Simulation summary

Task: estimate the DFT-HSE06 result for Br₂CuF₂K₂ (space group C2/m, no. 12).
Answer: formation energy -1.91 eV per atom

Q: What does DFT-PBEsol give for In₂Se₅ (space group I4/m, no. 87) (remark: without LO-TO splitting)?
A: The highest Γ-point phonon frequency is 237 cm⁻¹.

Q: What does GW (G0W0 from r2SCAN) give for BeCd₃Se₄ (space group P-43m, no. 215)?
A: The calculated band gap Eg is 2.26 eV.

Task: estimate the PBEsol+DMFT result for As₃Ba₂Fe₂PRh₂ (space group C2, no. 5).
Answer: largest lasting magnetic moment of any d shell in the paramagnetic regime 0.394 μB, instantaneous d-shell moment (maximum over sites) 1.845 μB and ratio of the quasiparticle effective mass to the band mass 1.311